Computed values

* Nd2 O4 Se1 Si1 (Pbcm): DFT (r2SCAN) elastic constant C44 57.0 GPa, elastic constant C55 49.7 GPa, elastic constant C66 55.3 GPa